We ran HSE06 on an interstitial Ta atom (Ta(i)) in 3C-SiC in F-43m, No. 216 (q = +3) (remark: from a small supercell, whose images affect the defect strongly; rough, as a distortion around the defect is nearly unstable) and found that its stretching force constant between Ta and C (the nearest C) is 30.1 eV/Å², its stretching force constant between Ta and Si (the 2 nearest Si) is 22.6 eV/Å², its stretching force constant between Ta and C (the 2nd to 5th nearest C) is 7.0 eV/Å² and its stretching force constant between Ta and Si (the 3rd to 4th nearest Si) is 10.9 eV/Å².